DFT results

DFT (LDA) run on tetragonal PbTiO3, +4.5% uniaxial deformation along [110] finished: energy relative to the unstrained structure = 16.88 meV per atom, uniaxial stress (tension positive) = 10.13 GPa
DFT-PBEsol run on In6GaTe6Se [R3m], under biaxial strain of +2% in the (0001) plane (remark: doubtful) finished: energy relative to the unstrained structure = 4.300 meV per atom
GFN1-xTB (tight binding) run on Co4GeSi3 [R3], under biaxial strain of +2% in the (0001) plane finished: energy relative to the unstrained structure = 7.170 meV per atom, average in-plane stress (tensile positive) = 4.670 GPa
PET-OMAD-S+D3(BJ) (machine-learned potential) run on Li4AlGa3O8 [P1], under biaxial strain of +2.4% in the (001) plane finished: energy relative to the unstrained structure = 6.431 meV per atom, average in-plane stress (tensile positive) = 4.168 GPa
EAM (force field) run on NiAl3 [R-3m], -0.75% biaxial strain in the (0001) plane finished: energy relative to the unstrained structure = 0.988 meV per atom, average in-plane stress (tensile positive) = -1.537 GPa
MACE-MPA-0 (machine-learned potential) run on Ta3Nb3V2N8 [P3m1], -3% uniaxial deformation along [11-20] finished: energy relative to the unstrained structure = 13.80 meV per atom, uniaxial stress (tension positive) = -14.45 GPa
DFT-PBEsol run on TaWCo6 [P-6m2], -3% uniaxial strain along [0001], other dimensions held (remark: doubtful) finished: energy relative to the unstrained structure = 18.99 meV per atom
PBE+D4 run on Al2PAs [R3m], +1.5% strain along [11-20], no Poisson relaxation finished: energy relative to the unstrained structure = 2.202 meV per atom, uniaxial stress (tension positive) = 2.159 GPa
DFT-PBEsol run on scheelite-type NaReO4, under biaxial strain of +2.4% in the (001) plane finished: energy relative to the unstrained structure = 1.462 meV per atom, average in-plane stress (tensile positive) = 0.878 GPa
PET-OMAD-S (machine-learned potential) run on MgPbO2 [P4/nmm], -1.6% uniaxial deformation along [001] finished: energy relative to the unstrained structure = 0.654 meV per atom, uniaxial stress (tension positive) = -0.830 GPa
PET-OMat-S (machine-learned potential) run on WMo7N8 [P-6m2], +1.6% biaxial strain in the (0001) plane, other dimensions held finished: energy relative to the unstrained structure = 12.74 meV per atom, average in-plane stress (tensile positive) = 12.12 GPa
PET-OMat-S (machine-learned potential) run on quartz-type AlAsO4, +0.8% uniaxial deformation along [0001] finished: energy relative to the unstrained structure = 0.230 meV per atom, uniaxial stress (tension positive) = 0.605 GPa
optB88-vdW run on Ti5Nb [Pmmm], under biaxial strain of -2.4% in the (010) plane (remark: doubtful) finished: energy relative to the unstrained structure = 1.984 meV per atom
MACE-MPA-0+D3(BJ) (machine-learned potential) run on B1 AgCl, under +1.5% shear between [001] and [110] finished: energy relative to the unstrained structure = 0.064 meV per atom, τ = 0.064 GPa
DFT-PBEsol run on cubic perovskite BaZrO3, +2.4% strain along [001], no Poisson relaxation finished: energy relative to the unstrained structure = 7.446 meV per atom, uniaxial stress (tension positive) = 6.800 GPa
rev-vdW-DF2 run on WO2F2 [Pmc21], under biaxial strain of -2% in the (100) plane finished: energy relative to the unstrained structure = 11.78 meV per atom, average in-plane stress (tensile positive) = -4.680 GPa
DFT-PBE run on CuGaAsBr [I212121], -0.75% uniaxial deformation along [100] finished: energy relative to the unstrained structure = 0.155 meV per atom, uniaxial stress (tension positive) = -0.253 GPa
DFT-PBE run on TiBi2S6 [Fdd2], +1.5% (001) biaxial strain, out-of-plane dimension fixed finished: energy relative to the unstrained structure = 0.705 meV per atom, average in-plane stress (tensile positive) = 0.206 GPa
DFT-PBEsol run on Co4Al3Si [R3], under biaxial strain of -0.8% in the (0001) plane (remark: doubtful) finished: energy relative to the unstrained structure = 1.526 meV per atom, average in-plane stress (tensile positive) = -2.820 GPa
MACE-MPA-0 (machine-learned potential) run on epsilon-Ag2V4O11, +3% uniaxial deformation along [001] finished: energy relative to the unstrained structure = 1.631 meV per atom, uniaxial stress (tension positive) = 1.296 GPa
SevenNet-l3i5 (machine-learned potential) run on YFe2 [P63/mmc], +0.75% biaxial strain in the (0001) plane finished: energy relative to the unstrained structure = 0.756 meV per atom, average in-plane stress (tensile positive) = 0.988 GPa
DFT-PBEsol run on Sn7Si [P3m1], under biaxial strain of +1.5% in the (0001) plane finished: energy relative to the unstrained structure = 4.156 meV per atom, average in-plane stress (tensile positive) = 1.373 GPa
MACE-MPA-0 (machine-learned potential) run on Fe2GaO4 [Imma], under biaxial strain of +1.2% in the (001) plane finished: energy relative to the unstrained structure = 1.290 meV per atom, average in-plane stress (tensile positive) = 1.496 GPa
SevenNet-l3i5 (machine-learned potential) run on W4Ag3 [Fmm2], -4.5% strain along [001], no Poisson relaxation finished: energy relative to the unstrained structure = 39.02 meV per atom, uniaxial stress (tension positive) = -16.85 GPa
GFN1-xTB (tight binding) run on Ga5P2As3 [I-4m2], -1% uniaxial deformation along [100] finished: energy relative to the unstrained structure = 0.653 meV per atom, uniaxial stress (tension positive) = -0.915 GPa
EAM (force field) run on Ti4AgCu3 [Amm2], under biaxial strain of -1% in the (001) plane (remark: doubtful: it relaxed to a cell whose proportions differ from the given one's by over 8%) finished: energy relative to the unstrained structure = 0.264 meV per atom, average in-plane stress (tensile positive) = -0.261 GPa
DFT-PBE run on TiSiC2 [P3m1], -2% uniaxial deformation along [0001] finished: energy relative to the unstrained structure = 4.444 meV per atom, uniaxial stress (tension positive) = -5.936 GPa
rigid-ion Morse (force field) run on tetragonal SrZrO3 [I4/mcm], +0.8% uniaxial strain along [001] finished: energy relative to the unstrained structure = 1.038 meV per atom, uniaxial stress (tension positive) = 2.878 GPa
DFT (r2SCAN) run on tetragonal Cu2S, +0.5% uniaxial deformation along [110] finished: energy relative to the unstrained structure = 0.085 meV per atom, uniaxial stress (tension positive) = 0.377 GPa
DFT-PBE run on Cs6NiCdO2 [P-6m2], under biaxial strain of -1% in the (10-10) plane (remark: doubtful) finished: energy relative to the unstrained structure = 0.494 meV per atom
rigid-ion Morse (force field) run on Li8SiGeO8 [Amm2], +1% strain along [010], no Poisson relaxation finished: energy relative to the unstrained structure = 0.505 meV per atom, uniaxial stress (tension positive) = 1.678 GPa
PET-OMAD-S (machine-learned potential) run on TaVN2 [P-6], +1.5% strain along [1-100], no Poisson relaxation finished: energy relative to the unstrained structure = 3.246 meV per atom, uniaxial stress (tension positive) = 6.807 GPa